Calculated properties

CCSD(T)//ωB97X-D3(BJ) predicts that the gas-phase dissociative electron attachment e⁻ + PtBr → Pt⁻ + Br (remark: not checked against measurements; includes a large, rough spin-orbit shift) has a thermochemical reaction threshold ΔE(0 K) of 0.71 eV.